DFT results

Within DFT-LDA, a sheet of CdCl2 (two layers, turned 180°, Cl over Cd) is found to have an electron affinity of 4.31 eV. A sheet of MoTe$_{2}$ (bilayer, one layer rotated by 180°, Te directly above Te) was studied in vdW-DF-cx, where its electron affinity equals 3.88 eV.